Simulation summary

Pt2Pd3 in C2/m by EAM (force field) → B<sub>0</sub> 263 GPa
In2AlAs3 in I-4m2, (100) surface, 8.4 Å film by r2SCAN meta-GGA → ionisation energy 5.2 eV
fluorite-type CoSi<sub>2</sub>, (110) facet, 3.8 Å thick film by r2SCAN meta-GGA → density of states within about 0.2 eV of the Fermi energy 0.594 states/eV per atom
Sb4Te5Se, sheet by PBE+D3 (remark: doubtful) → electron affinity (EA) 4.2 eV